{"formula": "Sr4CdHgAs4", "sg": "Cm", "case": "biaxially strained by +1% in the (001) plane, cell otherwise fixed", "xc": "PET-OMat-S (machine-learned potential)", "elastic strain energy [meV atom⁻¹]": 1.853, "mean in-plane normal stress in the tension-positive convention [GPa]": 0.977}
{"formula": "ordered Ga0.75Al0.25Sb", "sg": "Amm2", "case": "+2.4% strain along the [001] axis, no transverse cell relaxation", "xc": "PET-OMAD-S (machine-learned potential)", "elastic strain energy [meV atom⁻¹]": 3.664, "uniaxial stress (tension positive) [GPa]": 1.701}
{"formula": "Cs3RbLi2P2", "sg": "Pm", "case": "+3% uniaxial strain parallel to [100]", "xc": "r2SCAN", "elastic strain energy [meV atom⁻¹]": 0.698, "uniaxial stress (tension positive) [GPa]": 0.203}
{"formula": "CNH6F", "sg": "R3m", "case": "+1% biaxial strain parallel to (0001)", "xc": "r2SCAN+D3(BJ)", "elastic strain energy [meV atom⁻¹]": 0.235, "mean in-plane normal stress in the tension-positive convention [GPa]": 0.477}
{"formula": "GaAl3AsSb3", "sg": "R3m", "case": "+3% uniaxial strain along [1-100], other dimensions held", "xc": "PBEsol", "elastic strain energy [meV atom⁻¹]": 7.632, "uniaxial stress (tension positive) [GPa]": 2.893}
{"formula": "SrHfO3", "sg": "R-3", "case": "+2% biaxial strain in the (0001) plane, other dimensions held", "xc": "PET-OMAD-S (machine-learned potential)", "elastic strain energy [meV atom⁻¹]": 12.37, "mean in-plane normal stress in the tension-positive convention [GPa]": 6.579}
{"formula": "zinc-blende BeSe", "sg": "F-43m", "case": "+2.4% biaxial strain in the (111) plane, other dimensions held", "xc": "PBEsol", "elastic strain energy [meV atom⁻¹]": 10.18, "mean in-plane normal stress in the tension-positive convention [GPa]": 4.442}
{"formula": "LiYS2", "sg": "I41/amd", "case": "-0.8% biaxial strain parallel to (001)", "xc": "LDA", "elastic strain energy [meV atom⁻¹]": 1.604, "mean in-plane normal stress in the tension-positive convention [GPa]": -1.617}
{"formula": "3R-ScCuO2", "case": "-2.4% uniaxial strain parallel to [1-100]", "xc": "rVV10", "elastic strain energy [meV atom⁻¹]": 4.390, "uniaxial stress (tension positive) [GPa]": -4.191}
{"formula": "HRhS2", "sg": "Pmn21", "case": "+2% biaxial strain parallel to (010)", "xc": "r2SCAN+D3(BJ)", "elastic strain energy [meV atom⁻¹]": 7.045, "mean in-plane normal stress in the tension-positive convention [GPa]": 3.540}
{"formula": "ordered Sn0.25Ge0.75", "sg": "R-3m", "case": "+3% uniaxial strain parallel to [11-20]", "xc": "SevenNet-l3i5 (machine-learned potential)", "elastic strain energy [meV atom⁻¹]": 3.616, "uniaxial stress (tension positive) [GPa]": 1.450}
{"formula": "scheelite hafnium germanate", "case": "+2.4% biaxial strain parallel to (001)", "xc": "AM05", "elastic strain energy [meV atom⁻¹]": 17.31, "mean in-plane normal stress in the tension-positive convention [GPa]": 10.81}
{"formula": "GaBP2", "sg": "P-4m2", "case": "-1.2% biaxial strain parallel to (110)", "xc": "WC", "elastic strain energy [meV atom⁻¹]": 3.241, "mean in-plane normal stress in the tension-positive convention [GPa]": -2.740}
{"formula": "Mg3V2O8", "sg": "Cmce", "case": "+1.5% biaxial strain in the (100) plane, other dimensions held", "xc": "MACE-MPA-0 (machine-learned potential)", "elastic strain energy [meV atom⁻¹]": 4.458, "mean in-plane normal stress in the tension-positive convention [GPa]": 4.026}
{"formula": "K3InBr4", "sg": "I4/mmm", "case": "biaxially strained by +3.6% in the (001) plane, cell otherwise fixed", "xc": "r2SCAN", "elastic strain energy [meV atom⁻¹]": 11.20, "mean in-plane normal stress in the tension-positive convention [GPa]": 1.229}
{"formula": "Mg6SO3Se2", "sg": "P1", "case": "+2% biaxial strain in the (100) plane", "xc": "PBEsol", "elastic strain energy [meV atom⁻¹]": 5.535, "mean in-plane normal stress in the tension-positive convention [GPa]": 2.548}
{"formula": "Cd3Hg2SeTe4", "sg": "R3m", "case": "-0.8% biaxial strain in the (10-10) plane", "xc": "r2SCAN", "elastic strain energy [meV atom⁻¹]": 0.842, "mean in-plane normal stress in the tension-positive convention [GPa]": -0.495}
{"formula": "InGa3P3As", "sg": "Amm2", "case": "-0.5% uniaxial strain parallel to [001]", "xc": "r2SCAN", "elastic strain energy [meV atom⁻¹]": 0.150, "uniaxial stress (tension positive) [GPa]": -0.432}
{"formula": "carbon", "sg": "R-3m", "case": "strained +3.6% in shear between [1-100] and [0001]", "xc": "rVV10", "remark": "doubtful: the cell may not be fully relaxed", "elastic strain energy [meV atom⁻¹]": -0.089, "τ [GPa]": -0.054}
{"formula": "copper metavanadate", "sg": "P-1", "case": "-0.5% uniaxial strain parallel to [001]", "xc": "MACE-MPA-0+D3(BJ) (machine-learned potential)", "elastic strain energy [meV atom⁻¹]": 0.066, "uniaxial stress (tension positive) [GPa]": -0.300}
{"formula": "rhombohedral vanadium(III) oxide", "case": "-3.6% biaxial strain parallel to (10-10)", "xc": "PET-OMat-S (machine-learned potential)", "elastic strain energy [meV atom⁻¹]": 24.56, "mean in-plane normal stress in the tension-positive convention [GPa]": -10.51}
{"formula": "CrMn2Ni", "sg": "P4/mmm", "case": "+0.75% uniaxial strain along [100]", "xc": "PET-OMat-S (machine-learned potential)", "elastic strain energy [meV atom⁻¹]": 0.062, "uniaxial stress (tension positive) [GPa]": 0.209}
{"formula": "YZrIr2Al", "sg": "I-4m2", "case": "+2.4% uniaxial strain parallel to [001]", "xc": "vdW-DF-cx", "remark": "doubtful", "elastic strain energy [meV atom⁻¹]": 4.953}
{"formula": "monoclinic CaGe2O5", "case": "-1% uniaxial strain parallel to [010]", "xc": "rigid-ion Morse (force field)", "elastic strain energy [meV atom⁻¹]": 0.834, "uniaxial stress (tension positive) [GPa]": -2.248}